crystal & space group & system & method & remark & result \\
\hline
orthorhombic ordered PtGe0.5Si0.5 & Pmma, #51 & (100) face, 7.5 Å film & LDA & - & density of electronic states g(E) within roughly 0.2 eV on either side of the Fermi level 0.305 states/eV per atom \\
tetragonal ScZr2C3 & I4/mmm, #139 & (001) face, 6.9 Å film & PBEsol & - & calculated VBM–CBM gap 0.0 eV \\
trigonal Zr3CN2 & P-3m1, #164 & (10-10) face, 5.6 Å film & PET-OMAD-S (machine-learned potential) & - & γ_surf 3.0 J m⁻² \\
tetragonal AlIn2GaP4 & P-42m, #111 & - & CHGNet 0.3.0 (machine-learned potential) & - & atomic volume 23 Å³/atom \\
SnGeSe4 & C2/m & sheet, 2 layers & PBE+D3(BJ) & - & ionization energy 5.7 eV \\
MoS2 & - & neutral sulfur vacancy defect in a sheet, under -2.4% of biaxial strain in its plane, 36-atom cell & PBE & - & ionization energy 5.9 eV \\
monoclinic Nb4C4N & Cm, #8 & - & PBE & - & density of electronic states g(E) within roughly 0.4 eV on either side of the Fermi level 0.316 states/eV per atom; mixing enthalpy with respect to I4/m Nb4N5 and I4/m Nb4C5 -11.19 meV atom⁻¹ \\
orthorhombic NbW & Cmmm, #65 & (010) face, 11.2 Å film & PBEsol & - & density of electronic states g(E) within roughly 0.2 eV on either side of the Fermi level 0.809 states/eV per atom \\
triclinic HfTiSiGe & P1, #1 & neutral hafnium vacancy defect (next to 3 Ge and 4 Si), 32-atom cell, from the pure elements & r2SCAN+SOC & doubtful: it includes the strain energy of another functional's geometry & E_form 2.7 eV \\
rhombohedral Al4P2AsSb & R3m, #160 & (11-20) face, 6.0 Å film & PET-OMAD-S (machine-learned potential) & - & γ_surf 0.8 J m⁻² \\
triclinic ordered Si0.5Ge0.5 & P1, #1 & carbon substituting for germanium (site 4 of 4), 1 in 16 & PBEsol & - & cell parameter a 3.873 Å; lattice parameter b 6.702 Å; lattice parameter c 6.712 Å; average distance from the impurity site to the 4 nearest atoms 2.012 Å; atomic volume change ΔΩ/Ω_0 -4.214 % \\
tetragonal PbI2 & P42/mnm, #136 & (001) face, 9.5 Å film & LDA & - & EA 4.1 eV \\
chalcopyrite AgInTe2 & - & neutral tellurium vacancy defect, 32-atom cell, from the pure elements & AM05 & doubtful: it includes the strain energy of another functional's geometry & E_form 1.8 eV \\
rhombohedral Ca2N & R-3m, #166 & (11-20) face, 3.6 Å film & PBE & doubtful & density of electronic states g(E) within roughly 0.2 eV on either side of the Fermi level 0.359 states/eV per atom \\
MgZnAl8Hf2N12 & Cm & - & PBE & - & m_e* 0.40 m₀ \\
orthorhombic ordered Zr0.5Ti0.5N & Pmmn, #59 & (100) face, 9.3 Å film & PET-OMat-S (machine-learned potential) & - & γ_surf 2.1 J m⁻² \\
In2Ga4SeS5 & - & cadmium substituting for gallium (site 1 of 4) in a sheet, 1 in 12 & r2SCAN & doubtful & EA 5.8 eV \\
trigonal GaAlPSb & P3m1, #156 & (11-20) face, 6.1 Å film & PBE & - & ionization energy 5.1 eV \\
triclinic Mg3ZnSi4N8 & P1, #1 & - & r2SCAN & doubtful: it includes the strain energy of another functional's geometry & mixing enthalpy with respect to Pna21 MgSiN2 and Pna21 ZnSiN2 -1.237 meV atom⁻¹ \\
rhombohedral Sc2InGaO6 & R3, #146 & neutral indium-on-scandium antisite defect (site 1 of 2), 40-atom cell & HSE06 & - & calculated largest E_g near the Fermi energy 4.807 eV; calculated highest occupied to lowest unoccupied eigenvalue gap 4.807 eV \\
monoclinic ordered Sc0.75Al0.25N & C2/m, #12 & - & PBEsol & - & ΔE_f -1.8 eV/atom \\
CsCl-type CoSi & Pm-3m, #221 & iron substituting for cobalt, 1 in 16 & rSCAN & doubtful & M_tot per cell 14.41 Bohr magnetons \\
Ga4Al2As5Sb & Pm & Bi substituting for Sb, 1 in 4 & PBEsol & - & calculated highest occupied to lowest unoccupied eigenvalue gap 0.000 eV \\
monoclinic BiSbSe3 & C2/m, #12 & - & GLLB-SC & - & calculated VBM–CBM gap 0.6 eV \\
L10 AuCu & - & (110) face, 6.1 Å film & PBE & - & γ_surf 1.1 J m⁻² \\
shandite Ni3Sn2S2 & - & selenium substituting for sulfur, 1 in 8 & PET-OMat-S (machine-learned potential) & - & ΔE_sub 0.3 eV \\
monoclinic ordered AlP0.75As0.25 & Cm, #8 & - & HSE06@PBE & - & calculated largest E_g near the Fermi energy 2.187 eV; calculated highest occupied to lowest unoccupied eigenvalue gap 2.187 eV \\
α-La3Al11 & - & - & PBEsol+SOC & - & density of electronic states g(E) within roughly 0.4 eV on either side of the Fermi level 0.386 states/eV per atom \\
hexagonal CoCuSn & P63/mmc, #194 & (11-20) face, 4.2 Å film & PBEsol & - & ⟨d_NN⟩ 2.581 Å; film thickness measured between the outermost atomic centers 2.676 Å; separation of the closest pair of atoms 2.579 Å \\
Hf2ZrS2Se4 & - & scandium substituting for hafnium (next to 1 S and 5 Se) in a sheet, 1 in 6 & PBE & - & ΔE_sub 0.2 eV \\
MoAlB MAB phase & Cmcm & - & r2SCAN & - & density of electronic states g(E) within roughly 0.4 eV on either side of the Fermi level 0.207 states/eV per atom \\
trigonal HgZnSSe & P3m1, #156 & (11-20) face, 8.0 Å film & PBEsol+U & - & EA 4.4 eV \\